Simulation summary

* NbMnCo3Si (R3m), (10-14) surface: DFT-r2SCAN surface energy 2.66 J/m2